LAK with a full core hole on r²SCAN geometries gives an O atom (neighbours Ga at 1.85 Å (which has 4 O), Zn at 2.03 Å (4 O), Zn at 2.04 Å (4 O), Zn at 2.07 Å (5 O)) in amorphous oxide of Ga and Zn in the atomic ratio 1:1 (pristine, quenched model 8, 1 eV broadening, energies calibrated against the measured ZnO peak) (remark: not checked against measurements; a learned potential made the glass) an O K-edge σ_abs at peak 1 of 2 of 1.25 Mb and an O K-edge absorption cross section at the 2nd of 2 peaks of 0.50 Mb.
LAK with a full core hole on r²SCAN geometries predicts that an O atom (neighbours Ga at 1.79 Å (which has 4 O), Zn at 1.95 Å (5 O), Zn at 1.96 Å (4 O)) in a-InGaZnO4 obtained at a quenching rate of 270 K ps⁻¹ (pristine, quenched model 7, 1 eV broadening, energies calibrated against the measured ZnO peak) (remark: not checked against measurements; a learned potential made the glass) has an O K-edge σ_abs at peak 1 of 2 of 1.02 Mb and an O K-edge absorption cross section at the 2nd of 2 peaks of 0.63 Mb.